formula; symmetry; functional; E_f [eV/atom]
MgZnSi; F4̄3m; PBEsol; 0.0
GaAl₂Sb₃; Imm2; optB88-vdW; -0.3